Calculated properties

## Sr₂ZnPAs in P2₁/m, no. 11
r2SCAN+D3(BJ) results
cell volume per atom: 27 Å3/atom

## CaCdF₄ in P4/mmm, no. 123, 1 + 1 superlattice
HSE06 hybrid DFT results
theoretical Eg: 6.4 eV

## 3R-molybdenum diselenide
HSE06+D3 results
cell volume per atom: 20 Å3/atom

## ScTiAu₂ in P4/mmm, no. 123
r2SCAN meta-GGA results
bare c-axis plasma frequency ωp,c: 5.613 eV
direction-averaged ρλ: 10.93 10⁻¹⁶ Ω m²
ρ0λ within the basal plane: 11.74 10⁻¹⁶ Ω m²
product of resistivity and electron mean free path along the c direction: 9.613 10⁻¹⁶ Ω m²

## CaAlF₆ in Fm-3m, no. 225, -0.75% uniaxial strain along [111]
PET-MAD-S 1.6 (machine-learned potential) results
remark: without LO-TO splitting
highest phonon wavenumber at q = 0 (without LO–TO splitting): 604 cm^-1

## CaF2 in Fm-3m, +2% uniaxial strain along [110]
r2SCAN+D4 results
static dielectric constant ε0: 7
measured: unstrained CaF2 (fluorite, Fm-3m): static permittivity = 6.76 (at 1 MHz)

## Li2AgSn in Fm-3m
HSE06 hybrid DFT results
theoretical Eg: 0.0 eV

## KBa₂PO in P4/mmm, no. 123
mTASK results
CBM effective mass: 0.33 m₀

## TiNi2Si in Fm-3m
MACE-MPA-0 (machine-learned potential) results
K0: 185 GPa

## BaTa2Se6 in P-31m
DFT (PBEsol) results
remark: without LO-TO splitting
highest phonon wavenumber at q = 0 (without LO–TO splitting): 229 cm^-1

## MgZnTe₂ in P-4m2, no. 115
MACE-MPA-0 (machine-learned potential) results
remark: without LO-TO splitting
highest phonon wavenumber at q = 0 (without LO–TO splitting): 268 cm^-1

## rhombohedral bismuth in R-3m, no. 166, +1.5% uniaxial strain along [1-100]
r2SCAN meta-GGA results
theoretical Eg: 0.0 eV
measured: unstrained Bi (R-3m): smallest direct gap = 0.01 eV (0 K, L-point gap of a semimetal, indirect band overlap)

## Sn₂PbSi in R3m, no. 160
HSE06 hybrid DFT results
near-Fermi-level density of states (DOS, window half-width ≈ 0.2 eV): 0.111 states/eV per atom

## Sc₂TiNbO₇ in Cm, no. 8
DFT (PBEsol) results
θD^el: 485.7 K

## YPt2Sn in Fm-3m
AM05 results
formation enthalpy: -0.9 eV atom⁻¹

## In5PAs4 in I-4m2, +2.4% biaxial strain in the (001) plane
DFT (PBEsol) results
strain energy Es: 7.041 meV per atom
mean in-plane stress σ∥ (positive = tensile): 1.679 GPa